{"compound": "RbMnVBr6", "space_group": "P312, no. 149", "method": "PET-OMat-S (machine-learned potential)", "remark": "without LO-TO splitting", "highest optical phonon frequency at Γ [1/cm]": 245}